gaseous W(vinyl)F5 (name: pentafluoro(vinyl)tungsten) was studied in ωB97X-D3(BJ), where its largest fluorine–tungsten–fluorine bond angle equals 169 deg.